Simulation summary

Crystal & Symmetry & Method & Remark & Mixing energy relative to IrRu8 and IrFe8 in the I4/mmm structure [meV atom⁻¹] \\
\hline
IrFe4Ru4 & I4/mmm & DFT-r2SCAN & doubtful & 73.31 \\